Computed values

Within r2SCAN with HSE06's shift, amorphous Hf0.48Nb0.22La0.2Ba0.1O1.91 (remark: a learned potential made the glass) is found to have a calculated optical band gap (Tauc) of 4.81 eV and an optical constant n at 633 nm of 2.048.

amorphous SiAlOxNy (Si:Al = 71:29, O:N = 80:20) was studied in r2SCAN with HSE06's shift (remark: a learned potential made the glass), where its calculated optical band gap (Tauc) equals 5.89 eV and its optical constant n at 633 nm equals 1.604.

Within r2SCAN with HSE06's shift, amorphous Al60Si40 oxide (remark: a learned potential made the glass) is found to have a calculated optical band gap (Tauc) of 6.11 eV and an optical constant n at 633 nm of 1.578.

amorphous Sb44Ge16Si10S30 was studied in r2SCAN with HSE06's shift (remark: a learned potential made the glass; this method failed a lab check: Tauc gap, between like materials), where its calculated optical band gap (Tauc) equals 0.495 eV.

amorphous Zn0.57Ge0.23W0.2O1.63 was studied in r2SCAN with HSE06's shift (remark: a learned potential made the glass), where its calculated optical band gap (Tauc) equals 3.91 eV and its optical constant n at 633 nm equals 1.952.

amorphous Ge16S34Te50 was studied in r2SCAN with HSE06's shift (remark: a learned potential made the glass; this method failed a lab check: Tauc gap, between like materials), where its calculated optical band gap (Tauc) equals 0.837 eV.

Within r2SCAN with HSE06's shift, amorphous Ti0.61Ge0.39O2 (remark: a learned potential made the glass) is found to have a calculated optical band gap (Tauc) of 4.26 eV and an optical constant n at 633 nm of 2.129.

amorphous Ge21Sb15Se19Te45 was studied in r2SCAN with HSE06's shift (remark: a learned potential made the glass; this method failed a lab check: Tauc gap, between like materials), where its calculated optical band gap (Tauc) equals 0.777 eV.

amorphous Hf0.61Ti0.39O2 was studied in r2SCAN with HSE06's shift (remark: a learned potential made the glass), where its calculated optical band gap (Tauc) equals 4.31 eV and its optical constant n at 633 nm equals 2.224.

Within r2SCAN with HSE06's shift, amorphous Ti0.91Te0.09O2 (remark: a learned potential made the glass) is found to have a calculated optical band gap (Tauc) of 3.73 eV and an optical constant n at 633 nm of 2.423.

Within r2SCAN with HSE06's shift, amorphous Pb50Bi40Te10 oxide (remark: a learned potential made the glass) is found to have a calculated optical band gap (Tauc) of 2.84 eV and an optical constant n at 633 nm of 2.380.

Within r2SCAN with HSE06's shift, amorphous SiBOxNy (Si:B = 78:22, O:N = 84:16) (remark: a learned potential made the glass) is found to have a calculated optical band gap (Tauc) of 5.73 eV and an optical constant n at 633 nm of 1.555.